Simulation summary

crystal  case  theory  remark  result
gaseous CHCCHCO  10 Pa in 100 Pa of N2  unimolecular rate theory on PBE0-D3(BJ)  the same calculation in ωB97M-V missed its lab check on main-group rates; faster routes may be missing; the fastest channel needs a change of spin, so may be far slower  log10(k_max / s⁻¹) for total one-step unimolecular decomposition at 100 °C, with k_max an upper bound -16.4; log10(k_max / s⁻¹) for total one-step unimolecular decomposition at 200 °C, with k_max an upper bound -9.9; log10(k_max / s⁻¹) for total one-step unimolecular decomposition at 300 °C, with k_max an upper bound -5.8; log10(k_max / s⁻¹) for total one-step unimolecular decomposition at 400 °C, with k_max an upper bound -3.0; lower bound on decomposition temperature T_dec, defined by a total one-step unimolecular rate of 0.01 s⁻¹ 445 °C
GaF3(01-12) slab at its fivefold-coordinated site  reaction Ga* + F* + Zn(C2H5)2(g) → Ga(C2H5)* + ZnF(C2H5)(g) at a top Ga atom (originally bonded to 5 F), surface area of 2.01 nm² per cell  HSE06-D3(BJ)//r2SCAN+rVV10  not checked against measurements; a state may be metastable  reaction energy of the ligand uptake step 0.16 eV